MACE-MPA-0 (machine-learned potential) run on SnSi5C4Ge2 [R3] (remark: without LO-TO splitting) finished: highest Γ-point phonon frequency = 601 cm-1